## titanium cluster (n = 2) on a bare RuAl(110) substrate, lowest flat-lying form
DFT (PBEsol) results
shortest Ti-Ti distance within the cluster: 3.39 Å
shortest distance to a surface Ru atom: 2.16 Å
net Bader charge on the cluster: 1.59 e
net Hirshfeld spin moment on the cluster: 0.0 μB
adhesion energy against the free cluster frozen in this shape (positive if bound): 11.50 eV

## Ti_3 cluster on the hydroxylated (-111) surface of monoclinic HfO2 with 2.3 nm⁻² terminal OH and 2.3 nm⁻² bridging OH, lowest form found, including any reaction with the surface
r²SCAN+rVV10 results
remark: it reacts with the surface, and a lower structure may well be missing
shortest Ti-Ti distance within the cluster: 2.64 Å
shortest distance to a surface O atom: 1.89 Å
net Bader charge on the cluster: 2.87 e
net Hirshfeld spin moment on the cluster: 1.6 μB
adhesion energy against the free cluster frozen in this shape (positive if bound): 9.11 eV

## a 3-atom Ti cluster on α-cristobalite SiO2(101) with 2.4 OSiMe3 and 2.4 OH per nm², lowest flat-lying form
r²SCAN+rVV10 results
remark: may include a change of the surface itself; an atom lies within the surface; the flat form may be barely stable, or a saddle
shortest Ti-Ti distance within the cluster: 2.27 Å
shortest distance to a surface H atom: 2.08 Å
net Bader charge on the cluster: 2.03 e
net Hirshfeld spin moment on the cluster: 0.2 μB
adhesion energy against the free cluster frozen in this shape (positive if bound): 2.83 eV